Calculations on ordered NbTe0.5Se2.5 in Pm, monoclinic with r2SCAN+D3(BJ) yield an average nearest-neighbor distance around Te (CN = 3) of 2.749 angstrom and an average nearest-neighbor distance around Se (CN = 3) of 2.668 angstrom.
Calculations on KSScTe in C2/m, monoclinic with r2SCAN meta-GGA yield an average nearest-neighbor distance around Te (CN = 3) of 2.952 angstrom.
With r2SCAN+D3(BJ), we obtain for Pd3SeTe3 in Cm, monoclinic an average nearest-neighbor distance around Te (CN = 3) of 2.644 angstrom and an average nearest-neighbor distance around Se (CN = 3) of 2.535 angstrom.
Calculations on Pt2SSnTe5 in Cm, monoclinic with r2SCAN+D3(BJ) yield an average nearest-neighbor distance around Te (CN = 3) of 2.788 angstrom.
With r2SCAN+D3(BJ), we obtain for ordered Bi3Te3.5S0.5 in Cm, monoclinic an average nearest-neighbor distance around Te (CN = 3) of 3.117 angstrom and an average nearest-neighbor distance around S (CN = 3) of 2.755 angstrom.
With rev-vdW-DF2, we obtain for Sn3Te8Zr in P2/m, monoclinic an average nearest-neighbor distance around Te (CN = 3) of 3.014 angstrom.
With r2SCAN+D3(BJ), we obtain for Zr4TeS7 in Cm an average nearest-neighbor distance around Te (CN = 3) of 2.902 angstrom and an average nearest-neighbor distance around S (CN = 3) of 2.564 angstrom.
With HSE06+D3, we obtain for WMoSTe2Se in Pm an average nearest-neighbor distance around Te (CN = 3) of 2.699 angstrom.